Calculated properties

crystal, space group, system, method, remark, result
bixbyite In2O3, Ia-3, "Si on In's site next to interstitial O, charge +2, C1 symmetry, local vibrational mode: the 3rd highest of 5", RPBE at r2SCAN's lattice, "its lab check passed, but had no case like this", harmonic wavenumber ν̃ 672 cm⁻¹
Si2N2O, Cmc21, "O on N's site, net spin 1 μB at charge -2 and 0 μB at charge -3", DFT (r2SCAN), one charge is never the lowest (negative U); one vibration describes it poorly; such values missed their lab check, "Huang–Rhys factor S for relaxation in charge state -2 from the geometry of charge state -3 33; effective mode energy in charge state -2, one-dimensional -2/-3 configuration coordinate 47 meV; Huang–Rhys factor S for relaxation in charge state -3 from the geometry of charge state -2 41; effective mode energy in charge state -3, one-dimensional -2/-3 configuration coordinate 27 meV; emission bandwidth at 0 K for hole capture by a center of charge -3 0.52 eV"
Si at the bcc W Σ11 (332)[1-10] symmetric tilt boundary, -, 0.94 nm² per solute atom, DFT (r2SCAN), not checked against measurements, "ΔE_seg,FS from substitutional bulk W, minimum-energy site on either fracture surface, negative if bound -2.37 eV"
clean Si(100)-p(2×2) with buckled dimers, -, "O atom (in ClMoO2; bonded to Mo, and to Si of the surface; one of 2 alike) of reacted MoO2Cl2 (split into ClMoO2 (on Si) and Cl (on Si)), adsorbate coverage of 0.85 per nm²", r2SCAN on r2SCAN+rVV10 geometries, other products may be lower, "ground-state partial charge on O from Bader analysis -1.35 e; atoms-in-molecules (AIM) charge on O with the core vacancy present and its charge counted -0.84 e; ΔN_Bader of the adsorbate (core-hole state minus ground state, overestimates charge transfer) 0.39; range (max − min) of O 1s shifts over like atoms in the initial-state approximation 0.11 eV"
amorphous In-Ga mixed oxide with a molar In-to-Ga ratio of 1:2, -, "O atom (bonded to 1 In and 2 Ga; 3.42 Å from the defect) at interstitial H (charge -1; as a hydroxyl; nearest metals Ga at 2.4 Å, In at 2.8 Å, Ga at 2.9 Å, Ga at 3.1 Å and Ga at 3.4 Å)", HSE06 on r2SCAN geometries, "such values missed their lab check; a learned potential made the glass; metals trap two of the electrons, and in HSE06 such forms are almost never as stable as charge +1", ¹⁷O quadrupole coupling C_Q (eQV_zz/h) 5.92 MHz
"amorphous multicomponent oxide with In, Ga and Zn cations in a mole ratio of 1:4:1", -, "O atom (bonded to 3 Ga and 1 Zn; to 1 In and 2 Ga without the defect; 2.60 Å from the defect) at interstitial H (charge -1; as H on metal; nearest metals In at 1.8 Å, Ga at 2.2 Å, Ga at 2.5 Å, Ga at 2.7 Å and In at 2.8 Å)", DFT (r2SCAN), "not checked against measurements; a learned potential made the glass; usually not the lowest form at this charge; includes a lasting rearrangement of the glass; without the cell's charged background, about 0.2 eV higher per unit of positive charge; with the core hole its sign may differ", initial-state O 1s core-level shift (CLS) from the mean O binding energy in the defect-free film -0.48 eV; change in the atom's initial-state O 1s binding energy on introducing the defect 0.01 eV
α-Al2O3, R-3c, "Bi on Al's site, charge -1, spin 1/2, about C3 symmetry, nucleus: Al with 6 O at 1.85 to 2.00 Å, 4.65 Å from the atom with the most spin, mean of 3 alike", hybrid DFT (HSE06), -, e²qQ/h of ²⁷Al 2.75 MHz; quadrupole asymmetry parameter 0.35; Voronoi spin population of the atom 0.003 electrons; atomic s spin population ρ_s (PAW sphere) 0.001 electrons; p-orbital spin population in the atom's PAW sphere 0.001 electrons
amorphous InGaZnO4 (a-InGaZnO4), -, "O atom (bonded to 1 In and 2 Ga; 3.57 Å from the defect) at an O vacancy holding one H (charge -1; as H on metal; the missing O was bonded to 2 In and 2 Zn; nearest metals Zn at 1.8 Å, Zn at 2.0 Å, In at 2.1 Å, In at 2.6 Å and Zn at 3.8 Å)", DFT (r2SCAN), "not checked against measurements; a learned potential made the glass; it may ionize in a larger cell; metals trap two of the electrons, and in HSE06 such forms are almost never as stable as charge +1; without the cell's charged background, about 0.2 eV higher per unit of positive charge; with the core hole its sign may differ", initial-state O 1s core-level shift (CLS) from the mean O binding energy in the defect-free film 0.18 eV; change in the atom's initial-state O 1s binding energy on introducing the defect 0.00 eV
gas-phase dissociation SbCl2(NEt2) → SbCl(NEt2) + Cl, -, -, CCSD(T)//ωB97X-D3(BJ), not checked against measurements, bond dissociation energy D_0 3.50 eV
a single Ga adatom on Pt(100), -, -, r2SCAN+rVV10, this method missed its lab check on barriers, hopping barrier along the easiest diffusion direction 1.034 eV; barrier for replacement of a surface-layer atom by the adatom (exchange process) 0.609 eV
Si–Sb bond cleavage in SiF3–SbH2 (cluster model of Sb-doped Si) by aqueous HF2⁻, -, "3 additional explicit H₂O, etchant at 1 mol L⁻¹, associative reaction path", ωB97M-V/C-PCM//B3LYP-D4, this method missed its lab check; the vibrations don't confirm a saddle, ΔG‡ for Si-Sb bond cleavage via TS3 measured from the separated reactants at 25 °C -1.8 kJ/mol
tin impurity at the (11-23)[1-100] symmetric tilt boundary in hexagonal close-packed ruthenium, -, "Ru substitutional site, 0.6 Å off the boundary plane, 1 solute/0.83 nm²", DFT (r2SCAN), this method missed its lab check, "solute segregation energy, referenced to a substitutional site in bulk Ru (negative values favour segregation) -0.98 eV"